| crystal | theory | remark | Allen–Feldman thermal conductivity κ_AF at 300 K [W/m-K] | thermal diffusivity at 300 K [mm²/s] |
|---|---|---|---|---|
| amorphous Ti59Pb41 oxide | r²SCAN+rVV10 | a learned potential made the glass; this method failed its lab check; its conductivities tend to be low | 0.665 | 0.298 |
| a-(ZrO2)0.588(La2O3)0.176(HfO2)0.235 | r²SCAN+rVV10 | a learned potential made the glass; this method failed its lab check; its conductivities tend to be low | 0.848 | 0.355 |
| a-Sn12Sb52Te36 (at.%) | r²SCAN+rVV10 | a learned potential made the glass; this method failed its lab check; its conductivities tend to be low | 0.185 | 0.153 |
| a-(ZnO)0.82(In2O3)0.093(SnO2)0.087 | r²SCAN+rVV10 | a learned potential made the glass; this method failed its lab check; its conductivities tend to be low | 0.793 | 0.295 |
| a-Ge25As14Te33Se28 (at.%) | r²SCAN+rVV10 | a learned potential made the glass; this method failed its lab check; its conductivities tend to be low | 0.132 | 0.107 |
| a-(SiO2)0.489(Nb2O5)0.237(Ta2O5)0.201(PbO)0.072 | r²SCAN+rVV10 | a learned potential made the glass; this method failed its lab check; its conductivities tend to be low | 0.623 | 0.328 |
| a-(HfO2)0.9(BaO)0.1 | r²SCAN+rVV10 | a learned potential made the glass; this method failed its lab check; its conductivities tend to be low | 0.770 | 0.321 |
| a-(Ga2O3)0.379(In2O3)0.234(SnO2)0.387 | r²SCAN+rVV10 | a learned potential made the glass; this method failed its lab check; its conductivities tend to be low | 0.830 | 0.326 |
| a-(Ta2O5)0.496(Bi2O3)0.214(ZnO)0.154(TiO2)0.137 | r²SCAN+rVV10 | a learned potential made the glass; this method failed its lab check; its conductivities tend to be low | 0.610 | 0.275 |
| a-Ge33Se37S30 (at.%) | r²SCAN+rVV10 | a learned potential made the glass; this method failed its lab check; its conductivities tend to be low | 0.165 | 0.129 |
| amorphous B80Si11N9 at 1.850 g/cm³ | r²SCAN+rVV10 | a learned potential made the glass; this method failed its lab check; its conductivities tend to be low | 0.950 | 0.487 |
| a-(HfO2)0.38(BaO)0.37(ZrO2)0.25 | r²SCAN+rVV10 | a learned potential made the glass; this method failed its lab check; its conductivities tend to be low | 0.598 | 0.289 |
| amorphous Sn54Al24Zn22 oxide | r²SCAN+rVV10 | a learned potential made the glass; this method failed its lab check; its conductivities tend to be low | 0.817 | 0.323 |
| a-(Ga2O3)0.492(In2O3)0.121(ZnO)0.21(SiO2)0.177 | r²SCAN+rVV10 | a learned potential made the glass; this method failed its lab check; its conductivities tend to be low | 0.756 | 0.308 |
| a-(ZrO2)0.639(Al2O3)0.197(Ta2O5)0.163 | r²SCAN+rVV10 | a learned potential made the glass; this method failed its lab check; its conductivities tend to be low | 0.924 | 0.378 |
| amorphous Ti₀.₆₁Ta₀.₂₈Nb₀.₀₆Ba₀.₀₅O₂.₁₂ | r²SCAN+rVV10 | a learned potential made the glass; this method failed its lab check; its conductivities tend to be low | 0.853 | 0.356 |
| a-(Nb2O5)0.78(La2O3)0.22 | r²SCAN+rVV10 | a learned potential made the glass; this method failed its lab check; its conductivities tend to be low | 0.733 | 0.335 |
| a-Ge7Te38Se55 (at.%) | r²SCAN+rVV10 | a learned potential made the glass; this method failed its lab check; its conductivities tend to be low | 0.132 | 0.108 |
| a-(Al2O3)0.587(SrO)0.238(ZrO2)0.175 | r²SCAN+rVV10 | a learned potential made the glass; this method failed its lab check; its conductivities tend to be low | 1.03 | 0.455 |
| a-(SiO2)0.382(SnO2)0.344(Ga2O3)0.146(In2O3)0.127 | r²SCAN+rVV10 | a learned potential made the glass; this method failed its lab check; its conductivities tend to be low | 0.676 | 0.294 |
| 91SiO2-9TiO2 glass (mol%) | r²SCAN+rVV10 | a learned potential made the glass; this method failed its lab check; its conductivities tend to be low | 0.925 | 0.546 |
| a-(Al2O3)0.587(SiO2)0.413 | r²SCAN+rVV10 | a learned potential made the glass; this method failed its lab check; its conductivities tend to be low | 1.21 | 0.543 |
| a-(In2O3)0.493(MgO)0.433(GeO2)0.075 | r²SCAN+rVV10 | a learned potential made the glass; this method failed its lab check; its conductivities tend to be low | 0.784 | 0.311 |
| a-Si0.5Hf0.27Al0.23O0.754N0.754 | r²SCAN+rVV10 | a learned potential made the glass; this method failed its lab check; its conductivities tend to be low | 0.814 | 0.375 |
| amorphous As17Ge10Se73 | r²SCAN+rVV10 | a learned potential made the glass; this method failed its lab check; its conductivities tend to be low | 0.143 | 0.110 |
| a-Ge50Te15S35 (at.%) | r²SCAN+rVV10 | a learned potential made the glass; this method failed its lab check; its conductivities tend to be low | 0.209 | 0.138 |
| a-B48N44H8 (2.924 g/cm3) | r²SCAN+rVV10 | a learned potential made the glass; this method failed its lab check; its conductivities tend to be low | 2.03 | 0.850 |
| a-(In2O3)0.587(SnO2)0.413 | r²SCAN+rVV10 | a learned potential made the glass; this method failed its lab check; its conductivities tend to be low | 0.775 | 0.314 |
| a-(Al2O3)0.679(Y2O3)0.107(ZrO2)0.214 | r²SCAN+rVV10 | a learned potential made the glass; this method failed its lab check; its conductivities tend to be low | 1.19 | 0.494 |
| amorphous As39Sb24Se37 | r²SCAN+rVV10 | a learned potential made the glass; this method failed its lab check; its conductivities tend to be low | 0.160 | 0.115 |
| a-Ge14As22Se64 (at.%) | r²SCAN+rVV10 | a learned potential made the glass; this method failed its lab check; its conductivities tend to be low | 0.139 | 0.108 |
| a-Ge48Te34Se18 (at.%) | r²SCAN+rVV10 | a learned potential made the glass; this method failed its lab check; its conductivities tend to be low | 0.169 | 0.124 |